Calculations on ZnLa (No. 62) with r2SCAN meta-GGA yield a colour CIELAB (L*) of 85, a colour CIELAB (a*) of -4, a colour CIELAB (b*) of 5 and a colour CIELAB (C*) of 6.
With r2SCAN meta-GGA, we obtain for Cu8Rb3S6 (No. 12) a colour CIELAB (L*) of 54, a colour CIELAB (a*) of 0.00, a colour CIELAB (b*) of -6 and a colour CIELAB (C*) of 6.
Calculations on Fe2PtCu (I4/mmm) with r2SCAN meta-GGA yield a colour CIELAB (L*) of 83, a colour CIELAB (a*) of -1, a colour CIELAB (b*) of 9 and a colour CIELAB (C*) of 9.
With r2SCAN meta-GGA, we obtain for orthorhombic NiGe (No. 62) a colour CIELAB (L*) of 79, a colour CIELAB (a*) of 0.00, a colour CIELAB (b*) of 6 and a colour CIELAB (C*) of 6.
With r2SCAN+rVV10, we obtain for Bi2Au2Ba3 (No. 12) a colour CIELAB (L*) of 67, a colour CIELAB (a*) of -1, a colour CIELAB (b*) of -7 and a colour CIELAB (C*) of 7.
Calculations on Y2HfIr2In3 (Amm2) with r2SCAN meta-GGA yield a colour CIELAB (L*) of 79, a colour CIELAB (a*) of -1, a colour CIELAB (b*) of 5 and a colour CIELAB (C*) of 5.
With r2SCAN meta-GGA, we obtain for Sn2AuCuBa (No. 119) a colour CIELAB (L*) of 76, a colour CIELAB (a*) of -3, a colour CIELAB (b*) of -3 and a colour CIELAB (C*) of 4.
Calculations on Ta3GeC2 (No. 194) with r2SCAN meta-GGA yield a colour CIELAB (L*) of 82, a colour CIELAB (a*) of -1, a colour CIELAB (b*) of 1 and a colour CIELAB (C*) of 1.
Calculations on In2PtCa8 (No. 12) with r2SCAN meta-GGA yield a colour CIELAB (L*) of 79, a colour CIELAB (a*) of -1, a colour CIELAB (b*) of 5 and a colour CIELAB (C*) of 5.
With r2SCAN meta-GGA, we obtain for Y4Rh2Pt (R-3m) a colour CIELAB (L*) of 78, a colour CIELAB (a*) of -1, a colour CIELAB (b*) of 14 and a colour CIELAB (C*) of 14.
With r2SCAN+rVV10, we obtain for Ag3MgBa2Sb4 (No. 115) a colour CIELAB (L*) of 70, a colour CIELAB (a*) of -2, a colour CIELAB (b*) of -5 and a colour CIELAB (C*) of 6.
With r2SCAN meta-GGA, we obtain for Ni6GaGe (Fm-3m) a colour CIELAB (L*) of 86, a colour CIELAB (a*) of -3, a colour CIELAB (b*) of 7 and a colour CIELAB (C*) of 7.
Calculations on LaNiRh (Imma) with r2SCAN meta-GGA yield a colour CIELAB (L*) of 78, a colour CIELAB (a*) of 4, a colour CIELAB (b*) of 1 and a colour CIELAB (C*) of 4.
With r2SCAN+rVV10, we obtain for ZnIrBa3 (No. 11) a colour CIELAB (L*) of 72, a colour CIELAB (a*) of 0.00, a colour CIELAB (b*) of -2 and a colour CIELAB (C*) of 2.
With r2SCAN meta-GGA, we obtain for InNi3La2Si4 (No. 115) a colour CIELAB (L*) of 74, a colour CIELAB (a*) of 0.00, a colour CIELAB (b*) of -1 and a colour CIELAB (C*) of 1.
Calculations on Mo2Nb3 (No. 139) with r2SCAN meta-GGA yield a colour CIELAB (L*) of 82, a colour CIELAB (a*) of 1, a colour CIELAB (b*) of 0.00 and a colour CIELAB (C*) of 1.
With r2SCAN meta-GGA, we obtain for Ru2BaC2 (No. 70) a colour CIELAB (L*) of 75, a colour CIELAB (a*) of -2, a colour CIELAB (b*) of -2 and a colour CIELAB (C*) of 2.
Calculations on Ru6Pa2P (No. 225) with r2SCAN meta-GGA yield a colour CIELAB (L*) of 76, a colour CIELAB (a*) of 3, a colour CIELAB (b*) of -2 and a colour CIELAB (C*) of 4.
With r2SCAN meta-GGA, we obtain for Al5GaRh6 (No. 65) a colour CIELAB (L*) of 72, a colour CIELAB (a*) of 2, a colour CIELAB (b*) of 1 and a colour CIELAB (C*) of 2.
With r2SCAN meta-GGA, we obtain for MgCoSi2 (Cmcm) a colour CIELAB (L*) of 76, a colour CIELAB (a*) of -3, a colour CIELAB (b*) of 1 and a colour CIELAB (C*) of 3.
Calculations on Mn2As (No. 129) with r2SCAN meta-GGA yield a colour CIELAB (L*) of 74, a colour CIELAB (a*) of -1, a colour CIELAB (b*) of 3 and a colour CIELAB (C*) of 3.
Calculations on Ca8PtSn2 (C2/m) with r2SCAN meta-GGA yield a colour CIELAB (L*) of 76, a colour CIELAB (a*) of 0.00, a colour CIELAB (b*) of 2 and a colour CIELAB (C*) of 2.
Calculations on Zn3Ga3Al (P63/m) with r2SCAN meta-GGA yield a colour CIELAB (L*) of 98, a colour CIELAB (a*) of 0.00, a colour CIELAB (b*) of 0.00 and a colour CIELAB (C*) of 0.00.
Calculations on Al2FeNb6 (No. 189) with r2SCAN meta-GGA yield a colour CIELAB (L*) of 80, a colour CIELAB (a*) of 0.00, a colour CIELAB (b*) of 1 and a colour CIELAB (C*) of 1.
With r2SCAN meta-GGA, we obtain for GaAu2Y (No. 194) a colour CIELAB (L*) of 72, a colour CIELAB (a*) of 3, a colour CIELAB (b*) of 2 and a colour CIELAB (C*) of 4.
With r2SCAN meta-GGA, we obtain for HfRu3Ga2 (P-3m1) a colour CIELAB (L*) of 73, a colour CIELAB (a*) of 3, a colour CIELAB (b*) of -2 and a colour CIELAB (C*) of 4.
With r2SCAN meta-GGA, we obtain for Sc5SiO5 (No. 12) a colour CIELAB (L*) of 55, a colour CIELAB (a*) of 2, a colour CIELAB (b*) of -7 and a colour CIELAB (C*) of 7.
Calculations on ThSi2-type PuSi2 with r2SCAN meta-GGA yield a colour CIELAB (L*) of 79, a colour CIELAB (a*) of -1, a colour CIELAB (b*) of 2 and a colour CIELAB (C*) of 2.
Calculations on Hf2CAs (No. 160) with r2SCAN meta-GGA yield a colour CIELAB (L*) of 69, a colour CIELAB (a*) of -1, a colour CIELAB (b*) of -2 and a colour CIELAB (C*) of 3.
Calculations on Sn2Zn2Mg2Ba (No. 166) with r2SCAN meta-GGA yield a colour CIELAB (L*) of 81, a colour CIELAB (a*) of -1, a colour CIELAB (b*) of -3 and a colour CIELAB (C*) of 3.
With r2SCAN meta-GGA, we obtain for Mg7Sc3 (No. 12) a colour CIELAB (L*) of 82, a colour CIELAB (a*) of 1, a colour CIELAB (b*) of 1 and a colour CIELAB (C*) of 2.
Calculations on Pt4B (No. 166) with r2SCAN meta-GGA yield a colour CIELAB (L*) of 81, a colour CIELAB (a*) of 7, a colour CIELAB (b*) of 4 and a colour CIELAB (C*) of 8.